Q: What does optB88-vdW give for MnSi [F$\bar{4}$3m] (remark: doubtful: it includes the strain energy of another functional's geometry)?
A: The energy relative to the P213 structure is 1075 meV/atom.

Task: estimate the DFT (PBE) result for MgPt [Pm$\bar{3}$m] (remark: doubtful: it includes the strain energy of another functional's geometry).
Answer: energy relative to the P213 structure -118.0 meV/atom

Q: What does DFT (PBE) give for FeSi [P63/mmc] (started as wurtzite) (remark: doubtful: it includes the strain energy of another functional's geometry)?
A: The energy relative to the P213 structure is 789.4 meV/atom.

Q: What does DFT (PBE) give for OsSi [P6$_{3}$/mmc] (started as wurtzite)?
A: The energy relative to the P213 structure is 782.0 meV/atom.

Task: estimate the r2SCAN meta-GGA result for NiSi [Fm$\bar{3}$m] (remark: doubtful: it includes the strain energy of another functional's geometry).
Answer: energy relative to the P213 structure 477.2 meV/atom

Q: What does r2SCAN meta-GGA give for CsCl-type CoSi (remark: doubtful: it includes the strain energy of another functional's geometry)?
A: The energy relative to the P213 structure is 151.4 meV/atom.

Task: estimate the SevenNet-l3i5+D3(BJ) (machine-learned potential) result for stishovite (SiO$_{2}$) [P4$_{2}$/mnm].
Answer: energy relative to the P213 structure 73.46 meV/atom

Task: estimate the r²SCAN+rVV10 result for CoGe [P63/mmc] (remark: doubtful: it includes the strain energy of another functional's geometry).
Answer: energy relative to the P213 structure 34.87 meV/atom

Task: estimate the DFT (PBE) result for B2 RuSi.
Answer: energy relative to the P213 structure 8.17 meV/atom

Q: What does PET-OMat-S (machine-learned potential) give for β-NiAl?
A: The energy relative to the P213 structure is -16.90 meV/atom.

Q: What does PET-OMat-S (machine-learned potential) give for RuGe [F-43m]?
A: The energy relative to the P213 structure is 797.2 meV/atom.